DFT results

Compound  Case  Method  Remark  Quadrupole coupling C_Q of ¹⁷O [MHz]
InGaZnO4 quenched into the amorphous state at 270 K ps⁻¹  O atom (bonded to 1 In, 1 Ga and 1 Zn; 3.55 Å from the defect) at an O vacancy (charge 0; the missing O was bonded to 1 In, 2 Ga and 1 Zn; nearest metals In at 1.2 Å, Ga at 1.7 Å, Ga at 2.3 Å, Zn at 2.6 Å and In at 3.6 Å)  LAK on r²SCAN geometries  such values missed their lab check; a learned potential made the glass  4.28